Simulation summary

Q: What does r2SCAN give for the point defect Nb_Zr (site 1 of 2) in orthorhombic Hf1 O8 Zr3 [C222] (1 out of 12)?
A: The lattice constant a is 5.670 Å, the lattice constant b is 10.61 Å, the lattice constant c is 5.670 Å, the mean distance from the doped site to its 6 nearest neighbours is 2.060 Å and the change in volume per atom is -0.387 %.

Task: estimate the r2SCAN result for triclinic Ag1 Au2 Pd4 [P1].
Answer: lattice constant a 4.896 Å, lattice constant b 6.321 Å and lattice constant c 7.464 Å